r2SCAN predicts that LuScSe₂O₆F₂ [Pm, monoclinic] (remark: doubtful: the cell and its end members may not have kept one structure) has a ΔH_mix relative to ScSeO₃F (P21/m) and LuSeO₃F (P21/m) of 12.13 meV atom⁻¹.